Formula  Case  Method  Remark  Transition level above valence band of amorphous InGaZnO4 (+5/+4) [eV]
oxygen vacancy with incorporated nitrogen near the interface of amorphous SiO2 on amorphous InGaZnO4, model 2  z = 6.6 Å into amorphous InGaZnO4, with z = 0 at interface 1  HISS  one site in one model; the passivant doesn't stay bonded at the defect; the defect moves or rebonds away from this site; includes a wider rearrangement of the stack; an unsure charge correction; the same calculation in HSE06 missed its lab check  1.26